formula; symmetry; case; functional; remark; result
beryllium-doped HfO2, antipolar orthorhombic phase (Pbca), 3.12% of cation sites doped, 1.56% of oxygen sites vacant as compensation; -; zero stress, one Hf31BeO63 special quasirandom structure (SQS); LDA; not checked against measurements; relative energy with respect to the ferroelectric Pca2_1 phase -13.1 meV per formula unit
H12Si108 model of a-Si:H with 10% H; -; one NH3 molecule; rev-vdW-DF2 on r²SCAN+rVV10 geometries; "not checked against measurements; a learned potential made the glass; in some cells counted from a lower form of the glass"; energy of solution at the energetically preferred site (w.r.t. the free gas, negative means bound, median of 5 model cells) -1.02 eV
decomposition of adsorbed SiHN(C(CH3)(NCH3))(CH3) to adsorbed SiN(C(CH3)(NCH3))(CH3) and adsorbed H over Rh(111); -; -; rev-vdW-DF2; "this method missed its lab check; no saddle, as the path falls straight to the products"; barrier along the proposed path, relative to the adsorbed reactant 0.09 eV
Si(100)-p(2×2) (clean, buckled dimers); -; "surface Si atom (bonded to 3 Si, and to Pt of the adsorbate; 0.2 Å below the adsorbate-free surface's top heavy atom) beside intact adsorbed Pt(MeCp)Me3, adsorbed at a surface density of 0.85 × 10¹⁴ per cm²"; PBEsol ΔSCF on r²SCAN+rVV10 geometries; "its lab check passed, but had no case like this; partly dissociated, with a bond stretched by over 18%; at best metastable, as a reacted form is lower"; "Si 2p3/2 core-level binding energy (CLBE, from the surface's pre-adsorption vacuum level, aligned to one measured peak) 104.02 eV; Si 2p3/2 BE shift from the substrate signal -0.32 eV"
pair of neutral F and Pt atoms in vacuum; -; collision: head-on, energy: CM frame, electronic state: lowest found; scalar-relativistic PBE0; "not checked against measurements; lacks spin-orbit coupling, which matters here"; "minimum internuclear distance at a collision energy of 1 eV 1.464 Å; minimum internuclear distance at a collision energy of 3 eV 1.412 Å; minimum internuclear distance at a collision energy of 10 eV 1.298 Å; minimum internuclear distance at a collision energy of 30 eV 1.139 Å; minimum internuclear distance at a collision energy of 100 eV 0.920 Å; minimum internuclear distance at a collision energy of 300 eV 0.710 Å"
α-quartz silicon(IV) oxide; -; V_O–V_Si pair, M_tot = 0 μ_B at q = 0, M_tot = 1 μ_B at q = -1, metastable state at q = -1; HISS; "a lower electronic state was found; such values missed their lab check"; "reorganisation energy λ for q = 0, starting at the q = -1 equilibrium geometry 4.26 eV; reorganisation energy λ for q = -1, starting at the q = 0 equilibrium geometry 4.76 eV"
scandium replacing aluminum paired with a vacancy of nitrogen at the 180-degree domain wall on (11-20) in wurtzite AlN; -; armchair-type inversion boundary, defect complex of charge +1 at fractional coordinates (0.333, 0.667, 0) and (-0.333, 0.333, 0) of the nonpolar parent phase, one per 107 Å² of wall, flat-wall motion imposed; r²SCAN+rVV10; not checked against measurements; ΔE‡ for motion of the undefected domain wall, same area of wall 2.042 eV
amorphous InGaZnO4 of low density (5.24 g/cm³); -; "O atom (neighbours Zn at 1.94 Å (which has 4 O), Zn at 1.96 Å (4 O), In at 2.00 Å (4 O); 3.72 Å from the defect) at an O vacancy (charge 0; the missing O was bonded to 1 In, 1 Ga and 1 Zn; nearest metals Zn at 1.7 Å, In at 1.7 Å, Ga at 2.8 Å, In at 3.1 Å and Ga at 3.3 Å)"; r2SCAN; "not checked against measurements; a learned potential made the glass; with the core hole its sign may differ"; "O 1s BE shift (initial state only) vs. mean O BE of the defect-free film -0.55 eV; O 1s binding energy shift without final-state effects, relative to the same atom in the absence of the defect -0.78 eV"
CaF2; Fm-3m; Sc on Ca's site; r²SCAN with HSE06 band edges; this method missed its lab check on levels; "zero-phonon energy for hole capture at a centre of charge 0 7.59 eV; Franck–Condon relaxation energy on hole trapping by the 0 charge state 1.61 eV; avg. phonon energy (h⁺ capture at q = 0) 50 meV; S (Huang–Rhys, lower bound) for h⁺ capture at q = 0 32.5; classical nonradiative hole-trapping barrier (defect charge 0 before capture) 5.56 eV; emission linewidth at 300 K for hole capture by the 0 charge state 0.77 eV"
two-step thermal ALD of CoAl by exposure of Al/Co-terminated CoAl(110) to the (η⁵-C5H5)Co(CO)2 precursor and then the AlH(CH3)2 co-reactant; -; doses: 10 Pa for 2 s then 100 Pa for 10 s, with 5 s purges; a mean-field microkinetic model on rev-vdW-DF2 (worse than guessing on published processes); "this model missed its lab check; the model has no sink for the precursor's carbon, so any that stays limits growth; no growth of CoAl, with solid C favoured; that may be false, as this functional puts deposition too far uphill"; "net Al deposition per ALD cycle at 100 °C 0.00 atoms/nm²; net Co deposition per ALD cycle at 100 °C 0.00 atoms/nm²"
reaction SiH3(OCH2CF3)(g) → SiH3(g) + OCH2CF3(g); -; -; r²SCAN-D4//ωB97X-D3(BJ); not checked against measurements; BDE(0 K) 4.40 eV
HfZrO4; Pc; H migration by the interstitial mechanism, an ordered alloy, path: the lowest for long-range travel along one line, charge -1; r2SCAN; "a rival form or path lies close; not checked against measurements"; "migration barrier at a hydrostatic volumetric strain of -1.5% 0.723 eV; migration barrier at a hydrostatic volumetric strain of +1.5% 0.800 eV; migration energy at -2% biaxial strain in the (001) plane 0.544 eV; migration energy at +2% biaxial strain in the (001) plane 0.990 eV; activation energy for migration with uniaxial stress along [100] giving -1% strain 0.778 eV; activation energy for migration with uniaxial stress along [100] giving +1% strain 0.753 eV"
gas-phase dissociation Hacac⁺ → CH3CCHC(O)CH3⁺ + OH; -; parent molecule: acetylacetone (enol); ωB97M-V//ωB97X-D3(BJ); not checked against measurements; E_diss at 0 K 3.87 eV
GaAs; F-43m; recoiling As atom, bonded to 4 Ga, 144-atom cell at 0 K, kicked along [-0.08 -1 -0.75], 33° from pointing at a bonded neighbour, on a line that passes 0.6 Å from the As atom 4.0 Å ahead, one trajectory after a recoil of 24.8 eV; HSE06 on r²SCAN geometries; not checked against measurements; maximum potential energy along the trajectory relative to the perfect crystal 19.71 eV
NbF* → Nb* + F* on Si-terminated NbSi2(10-12); -; -; optB88-vdW//rev-vdW-DF2; "this method puts whole depositions too far uphill; the surface itself rearranges"; reaction energy for separately adsorbed reactants and products 0.85 eV
aluminum (100) surface, bare before adsorption, with 9.4 × 10¹⁴ H atoms/cm² adsorbed; -; surface area of 1.27 nm² per cell; RPBE//r²SCAN+rVV10; r2SCAN+rVV10 missed its lab check on level shifts; "Φ 4.13 eV; Δφ vs. the unmodified surface -0.10 eV"